r2SCAN predicts that a freestanding [110]-oriented nanowire, 0.83 nm in diameter, of niobium (Nb) (Im-3m) (14 atoms/cell) has a fraction of bulk bonds broken in the ideal cut (bond cutoff 3.45 Å) of 37 % and a fraction of atoms with CN < CN_bulk in the ideal bulk-truncated structure of 86 %.

r2SCAN predicts that a freestanding [110]-oriented nanowire, 1.83 nm in diameter, of rhodium aluminide (RhAl) (Pm-3m) (modeled as a periodic Al42Rh42 cell of 84 atoms) has a fraction of bulk bonds broken in the ideal cut (bond cutoff 3.09 Å) of 15 % and a fraction of atoms with CN < CN_bulk in the ideal bulk-truncated structure of 48 %.

r2SCAN gives a free-standing 0.77 nm diameter [111] nanowire of Au (Fm-3m) (19 atoms per repeat) a fraction of bulk bonds broken in the ideal cut (bond cutoff 3.5 Å) of 37 % and a fraction of atoms with CN < CN_bulk in the ideal bulk-truncated structure of 95 %.

r2SCAN gives a free-standing 0.47 nm diameter [111] nanowire of Mo (Im-3m) (3 atoms per repeat) a fraction of bulk bonds broken in the ideal cut (bond cutoff 3.28 Å) of 57 % and a fraction of atoms with CN < CN_bulk in the ideal bulk-truncated structure of 100 %.